RhPt$_{2}$Zn (P4/mmm) was studied in PBEsol, where its average volume per atom equals 14.2 A^3/atom.
Within SCAN+rVV10, TaGa2Al (I-4m2) is found to have an enthalpy of formation of -0.32 eV/atom.
LaYTl$_{2}$Te$_{4}$ (P2/m) was studied in LDA, where its direction-averaged hole mass m$_{h}$ (harmonic mean) equals 0.245 m_e.
Tl2TaSI5 (I4mm) was studied in PBEsol (remark: doubtful), where its direction-averaged hole mass m$_{h}$ (harmonic mean) equals 0.737 m_e.
Within r2SCAN, ordered EuS$_{0.25}$Te$_{0.75}$ (C2/m) is found to have an average volume per atom of 32.6 A^3/atom.
Within HSE06, ordered ScSe$_{0.75}$S$_{0.25}$ (Pm$\bar{3}$m) (remark: doubtful: it includes the strain energy of another functional's geometry) is found to have an enthalpy of formation of -1.78 eV/atom.
Within PET-OMAD-S (machine-learned potential), ordered GaAs$_{0.8}$Sb$_{0.2}$ (R3m) (under 1.5 GPa pressure) (remark: without LO-TO splitting) is found to have an ω$_{max}$(Γ) of 266 cm-1.
BeHg3SeTe3 (R3m) was studied in PBEsol, where its shear modulus (VRH average) equals 15.75 GPa, its isotropic Young's modulus in the Voigt–Reuss–Hill (VRH) scheme equals 42.49 GPa, its second-order elastic constant C$_{11}$ equals 66.73 GPa, its second-order elastic constant C$_{12}$ equals 34.03 GPa, its second-order elastic constant C$_{13}$ equals 33.77 GPa and its second-order elastic constant C$_{33}$ equals 87.55 GPa.
Within HSE06, Pb$_{6}$CdSe$_{7}$ (I4/mmm) (ε$_{biax}$ = -1% in the (110) plane) is found to have a (110) out-of-plane strain of 0.210 %.
Sc$_{4}$Sb$_{3}$Se (Pm$\bar{3}$m) was studied in SevenNet-l3i5 (machine-learned potential), where its polycrystalline longitudinal elastic wave velocity v$_{l}$ equals 4.445 km s⁻¹, its shear sound speed (polycrystalline) equals 2.440 km s⁻¹ and its θ$_{D}$^el equals 279.5 K.
NaPtO$_{6}$I (P312) was studied in WC, where its computed min. direct gap equals 1.280 eV.
Within r2SCAN, LuTi$_{2}$Ga$_{4}$ (I4/mmm) is found to have an average volume per atom of 17.1 A^3/atom.
Pt$_{3}$S$_{4}$Se$_{2}$ (P3m1) was studied in rev-vdW-DF2, where its shear modulus (VRH average) equals 37.68 GPa, its isotropic Young's modulus in the Voigt–Reuss–Hill (VRH) scheme equals 91.60 GPa, its second-order elastic constant C$_{11}$ equals 196.8 GPa, its second-order elastic constant C$_{12}$ equals 59.70 GPa, its second-order elastic constant C$_{13}$ equals 31.71 GPa and its second-order elastic constant C$_{33}$ equals 32.63 GPa.
Within RPA@r2SCAN, Nowotny–Juza LiMgAs is found to have an enthalpy of formation of -0.89 eV/atom.
CrB2 (R-3m) was studied in HSE12s+SOC, where its DOS within ~0.2 eV of E$_{F}$ equals 0.208 states/eV per atom.
Within HSE03, Zr$_{6}$Al$_{2}$GaC$_{3}$ (C2/m) is found to have an average volume per atom of 17.1 A^3/atom.
MgBi$_{2}$O$_{6}$ (P4$_{2}$/mnm) (ε$_{biax}$ = -1% in the (001) plane) was studied in LDA, where its E(ε) − E(0) equals 1.761 meV atom⁻¹ and its mean biaxial stress (tension positive) equals -2.220 GPa.
SrVNiAs2 (I-4m2) was studied in PBEsol+DMFT, where its computed electronic band gap equals 0.00 eV.
HfSnS$_{2}$Se$_{2}$ (Cm) was studied in r2SCAN+D3(BJ), where its enthalpy of formation equals -1.06 eV/atom.
Within PBEsol, LaAuZnAl$_{2}$ (I$\bar{4}$m2) is found to have a ρ(300 K) of 19.1 micro-ohm cm.
Cs2SCl6 (Fm-3m) was studied in r2SCAN, where its average volume per atom equals 30.2 A^3/atom.
Within AM05, D022 vanadium trialuminide (I4/mmm) is found to have a DOS within ~0.2 eV of E$_{F}$ of 0.252 states/eV per atom and a Fermi-surface average of v$_{F}$ of 2.076 10⁵ m/s.
Within r2SCAN, Ca4Bi2O (I4/mmm) is found to have a min. optical phonon freq. at Γ (imag. as negative) of 54.46 cm-1.
Within PBEsol, SrMgCu$_{2}$Zn$_{2}$ (P$\bar{3}$m1) is found to have a ρλ along the c-axis of 24.81 10⁻¹⁶ Ω m².